DFT results

Crystal	System	Functional	Remark	Activation energy from the adsorbed reactant [eV]
loss of one H atom from adsorbed CHC to the Mo(321) surface, leaving C2* and H*	-	RPBE//rev-vdW-DF2	-	0.77
O–O bond cleavage (O₂* → 2 O*) on Ru(0001) at a Cp precoverage of 1.9 per nm²	1.59 nm² cell	RPBE//rev-vdW-DF2	an adsorbed state may be short-lived; the saddle is mainly another motion than the bond's breaking	0.18